Q: What does rev-vdW-DF2//r2SCAN+rVV10 give for the reaction Al* + 3 F* + Al(CH3)3(g) → Al vacancy + AlF2(CH3)(g) + AlF(CH3)2(g) at a top Al atom (originally bonded to 5 F) on 5-fold site of α-AlF$_{3}$(01$\bar{1}$2) (1.92 nm² cell) (remark: r2SCAN+rVV10 missed its lab check on which materials etch)?
A: The net reaction energy per atom removed is 4.32 eV.

Q: What does r2SCAN+rVV10 give for the reaction Al* + 3 F* + 2 Sn(acac)2(g) → Al vacancy + AlF(acac)2(g) + 2 SnF(acac)(g) at a top Al atom (originally bonded to 3 O and 3 F) on fluorinated α-Al2O3(0001), with 15.3 F per nm² (1.37 nm² cell) (remark: this method missed its lab check on which materials etch)?
A: The net reaction energy per atom removed is 3.29 eV.

Q: What does rev-vdW-DF2//r2SCAN+rVV10 give for the etch reaction HfF4(s) + Hacnac(g) → HfF3(acnac)(g) + HF(g) (acnac = 4-iminopent-2-en-2-olate) of HfF$_{4}$ (bulk) (C2/c) (remark: only r2SCAN+rVV10 has a lab check's verdict)?
A: The net reaction energy per atom removed is 1.83 eV.